Simulation summary

compound  case  functional  remark  result
SiMe2(NMe2)2 adsorbed on aminated monoclinic HfO2(001), with 3.8 bridging NH2 and 3.8 bridging OH per nm²  not dissociated, surface concentration 0.95E14 cm-2  r²SCAN+rVV10  the surface is metastable, as it has a lower form  surface deformation energy 0.02 eV; energy cost of distorting the adsorbate from its free geometry to its adsorbed geometry 0.16 eV; interaction term of the adsorption energy, with adsorbate and surface in their deformed geometries -0.98 eV; nonlocal vdW term of the adsorption energy -0.58 eV
octafluorocyclobutane adsorbed on bare Ni(111)  not dissociated, surface concentration 1.20E14 cm-2  r²SCAN+rVV10  -  surface deformation energy 0.00 eV; energy cost of distorting the adsorbate from its free geometry to its adsorbed geometry 0.01 eV; interaction term of the adsorption energy, with adsorbate and surface in their deformed geometries -0.42 eV; nonlocal vdW term of the adsorption energy -0.34 eV
octafluorocyclobutane adsorbed on Si(111), with one Cl on each top Si atom  coverage 0.87 per nm², intact  r²SCAN+rVV10  -  surface deformation energy 0.00 eV; energy cost of distorting the adsorbate from its free geometry to its adsorbed geometry 0.00 eV; interaction term of the adsorption energy, with adsorbate and surface in their deformed geometries -0.27 eV; nonlocal vdW term of the adsorption energy -0.21 eV
Si2H6 adsorbed on a free monolayer of h-BN  coverage 0.74 per nm², intact  r²SCAN+rVV10  -  surface deformation energy 0.00 eV; energy cost of distorting the adsorbate from its free geometry to its adsorbed geometry 0.05 eV; interaction term of the adsorption energy, with adsorbate and surface in their deformed geometries -0.33 eV; nonlocal vdW term of the adsorption energy -0.20 eV
InMe3 adsorbed on α-quartz SiO2(0001) with 9.7 F per nm²  not dissociated, surface concentration 0.70E14 cm-2  r²SCAN+rVV10  -  surface deformation energy 0.02 eV; energy cost of distorting the adsorbate from its free geometry to its adsorbed geometry 0.01 eV; interaction term of the adsorption energy, with adsorbate and surface in their deformed geometries -0.51 eV; nonlocal vdW term of the adsorption energy -0.31 eV
CO on the bare (001) surface of anatase TiO2  not dissociated, surface concentration 0.78E14 cm-2  r²SCAN+rVV10  the real surface's reconstruction is left out; the surface is metastable, as it has a lower form; a bond of the surface opens  surface deformation energy 2.80 eV; energy cost of distorting the adsorbate from its free geometry to its adsorbed geometry 0.90 eV; interaction term of the adsorption energy, with adsorbate and surface in their deformed geometries -5.25 eV; nonlocal vdW term of the adsorption energy -0.13 eV; ΔZPE_ads 0.11 eV; highest harmonic vibrational frequency of the adsorbate 1480 cm^-1
InMe3 adsorbed on AlN(10-10), with one NH2 on each top Al and one H on each top N  coverage 1.08 per nm², intact  r²SCAN+rVV10  -  surface deformation energy 0.42 eV; energy cost of distorting the adsorbate from its free geometry to its adsorbed geometry 0.17 eV; interaction term of the adsorption energy, with adsorbate and surface in their deformed geometries -1.66 eV; nonlocal vdW term of the adsorption energy -0.40 eV
HNMe2 adsorbed on bare Ge(111), with adatoms and rest atoms (2×2)  not dissociated, surface concentration 0.60E14 cm-2  r²SCAN+rVV10  -  surface deformation energy 0.07 eV; energy cost of distorting the adsorbate from its free geometry to its adsorbed geometry 0.03 eV; interaction term of the adsorption energy, with adsorbate and surface in their deformed geometries -0.90 eV; nonlocal vdW term of the adsorption energy -0.19 eV
Si(OEt)4 adsorbed on fluorinated β-Ga2O3(010), with 2.9 terminal F and 8.7 bridging F per nm²  not dissociated, surface concentration 0.73E14 cm-2  r²SCAN+rVV10  the surface is metastable, as it has a lower form  surface deformation energy 1.13 eV; energy cost of distorting the adsorbate from its free geometry to its adsorbed geometry 1.72 eV; interaction term of the adsorption energy, with adsorbate and surface in their deformed geometries -5.32 eV; nonlocal vdW term of the adsorption energy -0.84 eV